Simulation summary

ThZr<sub>2</sub>F<sub>12</sub> (No. 12) was studied in DFT-r2SCAN, where its m<sub>e</sub>* at 17° from a equals 3.4 mₑ, its m<sub>e</sub>*[010] equals 3.6 mₑ and its electron effective mass at 17° from the normal to the ab plane equals 4.1 mₑ.

Within DFT-r2SCAN, Nb<sub>2</sub>Ir<sub>2</sub>GaBi (No. 122) is found to have an ab-plane effective electron mass of 0.26 mₑ and an effective electron mass in the c direction of 0.67 mₑ.

KHgCoCl<sub>5</sub> (No. 15) was studied in r2SCAN+U+rVV10, where its conduction-band effective mass at 13° from the c axis equals 0.59 mₑ, its m<sub>e</sub>*[010] equals 0.98 mₑ and its electron effective mass at 13° from the normal to the bc plane equals 1.4 mₑ.

Within r2SCAN+rVV10, CsGd<sub>2</sub>CuSeS<sub>3</sub> (No. 63) is found to have an electron effective mass m<sub>e</sub>* along the a direction of 0.33 mₑ, a m<sub>e</sub>*[010] of 0.99 mₑ and an effective electron mass in the c direction of 2.0 mₑ.

Within r2SCAN+rVV10, C<sub>11</sub>H<sub>14</sub>N<sub>4</sub>O<sub>5</sub> (No. 2) is found to have an effective mass m<sub>n</sub>* for electrons 12° away from [110] of 4.3 mₑ, an effective mass m<sub>n</sub>* for electrons 11° away from [1−10] of 13 mₑ and an electron effective mass at 15° from the normal to the ab plane of 16 mₑ.

Within r2SCAN+U+rVV10, Rb<sub>2</sub>LiCrCl<sub>6</sub> (No. 164) is found to have an ab-plane effective electron mass of 2.8 mₑ.

Within DFT-r2SCAN, ErCu(TeO3)2Br (P21/c) is found to have an electron effective mass m<sub>e</sub>* along the a direction of 25 mₑ.

C<sub>10</sub>H<sub>24</sub>Cl<sub>4</sub>CuN<sub>4</sub>S<sub>2</sub> (No. 2) was studied in r2SCAN+rVV10, where its m<sub>e</sub>*[010] equals 43 mₑ.

Within DFT-r2SCAN, SrZnUO<sub>5</sub> (No. 15) is found to have an effective electron mass in the c direction of 48 mₑ.

Cs<sub>3</sub>CeHo<sub>2</sub>Te<sub>6</sub> (No. 12) was studied in r2SCAN+rVV10, where its m<sub>e</sub>* at 9° from a equals 4.0 mₑ, its m<sub>e</sub>*[010] equals 4.5 mₑ and its electron effective mass at 9° from the normal to the ab plane equals 4.5 mₑ.

Ba<sub>5</sub>GaIr<sub>2</sub>O<sub>11</sub> (No. 62) was studied in DFT-r2SCAN, where its m<sub>e</sub>*[010] equals 37 mₑ and its effective electron mass in the c direction equals 48 mₑ.

Within r2SCAN+U+rVV10, Sr<sub>3</sub>VBr<sub>8</sub> (No. 21) is found to have an effective electron mass in the c direction of 2.0 mₑ, an electron effective mass m<sub>e</sub>* along the a direction of 2.6 mₑ and a m<sub>e</sub>*[010] of 48 mₑ.